monoclinic zirconia (P2$_1$/c, no. 14), Li replacing Zr, charge -3, atom: Zr with 7 O at 1.95 to 2.34 Å, 3.7 Å from the defect | PBEsol ΔSCF on r2SCAN geometries (remark: such values missed their lab check, which had only other elements) | change in zirconium 3d binding energy from its perfect-crystal value -0.71 eV